Within PBEsol, LaTaO4 (space group I-4m2) is found to have a unit-cell parameter a of 4.017 Å, a cell parameter along the c axis of 11.90 Å, a ρ of 6.638 g/cc, an average distance from each atom to its closest neighbor of 2.033 Å and an average distance from La to its 6 nearest neighbors of 2.413 Å.